MnCo2Al (Fm-3m) was studied in DFT-LDA, where its density of states N(E) averaged over approximately E_F ± 0.4 eV equals 0.771 states/eV per atom, its degree of spin polarisation around E_F equals 71.22 % and its maximum spin magnetic moment on a single atom equals 2.501 μB.